Computed values

According to r2SCAN, of the electrons alone, at long wavelengths, Ba2InNbO6 (Fm-3m, cubic) has a n of 2.129 and a birefringence Δn of 0.000. According to r2SCAN, of the electrons alone, at long wavelengths, wolframite-type ScTaO4 has a n of 2.160 and a birefringence Δn of 0.099. According to r2SCAN, of the electrons alone, at long wavelengths, Bi2O3 (P-3m1, trigonal) has a n of 2.770 and a birefringence Δn of 0.031. As measured, Bi2O3 (monoclinic, P21/c) has a refractive index of 2.45 (at 589 nm, only one index listed). According to r2SCAN, of the electrons alone, at long wavelengths, Cs2Mo3O9(SeO3) (P6_3, hexagonal) has a n of 2.002 and a birefringence Δn of 0.243. According to r2SCAN, of the electrons alone, at long wavelengths, RbCdHfF7 (Cmcm, orthorhombic) has a n of 1.491 and a birefringence Δn of 0.018. According to r2SCAN, of the electrons alone, at long wavelengths, UO2(SO4) (P31) has a n of 1.676 and a birefringence Δn of 0.023. According to r2SCAN, of the electrons alone, at long wavelengths, SrSnO3 (R-3c, rhombohedral) has a n of 1.991 and a birefringence Δn of 0.024. At the r2SCAN, of the electrons alone level, FeSeS (P2_13, cubic) shows a n of 4.064 and a birefringence Δn of 0.000. At the r2SCAN, of the electrons alone, at long wavelengths level, Ba2ScSbO6 (Fm-3m) shows a n of 2.049 and a birefringence Δn of 0.000. At the r2SCAN, of the electrons alone, at long wavelengths level, Li4SiO4 (P4_2/m, tetragonal) shows a n of 1.578 and a birefringence Δn of 0.001. In experiments on Li4SiO4 (orthorhombic), the refractive index is 1.6 (at 589 nm, single value). According to r2SCAN, of the electrons alone, at long wavelengths, KNaNb2O6 (R3m) has a n of 2.196 and a birefringence Δn of 0.094. Experiment gives Na0.5K0.5NbO3 (alloy, Amm2) a refractive index of 2.247 (film, at 670 nm, in the basal plane, 298 K, waveguide refractometry). According to r2SCAN, of the electrons alone, at long wavelengths, SrScHO2 (P4/mmm, tetragonal) has a n of 2.065 and a birefringence Δn of 0.081.